Q: What does r²SCAN give for Zn2Sn2GeO8 (space group C2/m) (remark: doubtful)?
A: The hole effective mass (harmonic mean over directions) is 3.428 m0.

Q: What does N12 give for SrHSeBr (space group P63mc)?
A: The bulk modulus B is 17 GPa.

Task: estimate the HSE06 result for Sr2ScFe3O9 (space group P-3m1).
Answer: computed energy band gap 0.00 eV

Q: What does MACE-MPA-0 (machine-learned potential) give for NiPdPtFe5 (space group Amm2)?
A: The formation energy from the elements is -0.04 eV per atom.